Crystal; System; Theory; Remark; Result
β-Si3N4(0001) with 6.0 OH and 6.0 NH per nm², carrying the product of O-H* + Mo(MeCp)(CO)2(NO) → O-Mo(CO)2(NO)* + MeCpH; reaction Mo(CO)2(NO)* + H2 → MoH(CO)2(NO)* + H* (with that H on an atom that held the fragment), simulation cell cross-section 1.50 nm²; HSE06-D3(BJ)//r²SCAN+rVV10; "not checked against measurements; the precursor's own reaction is doubtful; the slab has a lower form"; "activation energy E_a referenced to the adsorbed state 1.20 eV; transition-state energy relative to the separated reactants 0.93 eV; adsorbed-product state energy with respect to the isolated reactants 0.61 eV"
a-SiO2 with an OH site density of 4.1 sites/nm²; "reaction O-H* + Ta(NtBu)(NMe2)3 → O-Ta(NtBu)(NMe2)2* + HNMe2 (Ta(NtBu)(NMe2)3 = (tert-butylimido)tris(dimethylamido)tantalum) at a full inhibitor layer of (dimethylamino)trimethylsilane (bound by SiMe3(NMe2) + H* → SiC3H9* + C2H7N; 2.8 per nm²), surface cell area 1.45 nm², p = 10 Pa"; transition-state theory on ωB97M-V//r²SCAN+rVV10; "not checked against measurements; from a constrained structure, not a true saddle; one patch of a glass that a learned potential made; the slab has a lower form; with estimated vibrations"; "log10 of the net rate per site in s⁻¹ at 150 °C, ignoring competing reactions -17.8; log10 of the net rate per site in s⁻¹ at 250 °C, ignoring competing reactions -15.2; log10 of the net rate per site in s⁻¹ at 350 °C, ignoring competing reactions -13.4"
amorphous HfO2 with 6.7 OH per nm²; "(cyclopentadienyl)trimethoxohafnium adsorbed on a full inhibitor layer of aniline (bound by aniline + OH* → C6H6N* + H2O; 4.2 per nm²), less one molecule per cell,, 1.19 nm² cell"; optB88-vdW//r²SCAN+rVV10; "not checked against measurements; it binds more strongly between the inhibitors; one patch of a glass that a learned potential made"; non-dissociative adsorption energy (negative if bound) -1.21 eV
bare W(110) surface; "dichlorobis(cyclopentadienyl)hafnium adsorbed on a full inhibitor layer of aniline (bound by aniline → C6H6N* + ½ H2; 2.7 per nm²), simulation cell cross-section 1.48 nm²"; r²SCAN+rVV10; -; "d_min(H_molecule–H_inhibitor) 2.06 Å; height of the precursor's Hf relative to the undisturbed layer's topmost non-H atom 1.6 Å; adsorbate net charge from Bader analysis -0.01 e"
bare TiN(100); "(1,3-cyclohexadiene)(p-cymene)ruthenium adsorbed on a full inhibitor layer of acetylacetone (enol) (bound by Hacac → C5H7O2* + ½ H2; 3.4 per nm²), less one molecule per cell,, 1.78 nm² cell, gas at 10 Pa"; transition-state theory on optB88-vdW//r²SCAN+rVV10; "not checked against measurements; its electronic state is in doubt; with estimated vibrations"; log10 of the equilibrium fractional coverage by the intact molecule at 250 °C, ignoring reactions -7.8
amorphous WO3 with 4.1 OH per nm² (a model of tungsten's native oxide); "H2 adsorbed on a full inhibitor layer of trimethoxy(propyl)silane (bound by Si(nPr)(OMe)3 + H* → SiC5H13O2* + CH4O; 2.0 per nm²), 1.46 nm² cell, gas at 10 Pa"; transition-state theory on r²SCAN+rVV10; "this method missed its lab check on layers' densities and losses; one patch of a glass that a learned potential made"; log10 of the equilibrium fractional coverage by the intact molecule at 250 °C, ignoring reactions -7.7
amorphous MoO3 with 4.1 OH per nm² (a model of molybdenum's native oxide); "reaction C6H11O* + H2O → C6H12O + OH* at a full inhibitor layer of 3-hexyne (bound by hexyne + H* → C6H11*; 2.7 per nm²), 1.46 nm² cell"; HSE06-D3(BJ)//r²SCAN+rVV10; "r2SCAN+rVV10 missed its lab check on layers' densities and losses; a higher saddle may lie on the way; one patch of a glass that a learned potential made; the reference surface relaxed to a lower form"; transition-state energy relative to the separated reactants 1.05 eV
2×1-reconstructed Si(100) with both atoms of each dimer terminated by one Cl apiece; reaction MoCl5 → MoCl4* + Cl* (opening one of the surface's Si-Si bonds), surface cell area 1.18 nm², p = 10 Pa; transition-state theory on optB88-vdW//r²SCAN+rVV10; "r2SCAN+rVV10 missed its lab check on sticking probabilities; a spin crossing wasn't calculated; an upper limit; the path runs on past a lower product; the product can fall back, so it assumes a further step that takes 1 s; with estimated vibrations"; "log10 of the net rate per site in s⁻¹ at 150 °C, ignoring competing reactions -22.5; log10 of the net rate per site in s⁻¹ at 250 °C, ignoring competing reactions -20.7; log10 of the net rate per site in s⁻¹ at 350 °C, ignoring competing reactions -19.4; log10 of the net rate per site in s⁻¹ at 450 °C, ignoring competing reactions -18.5"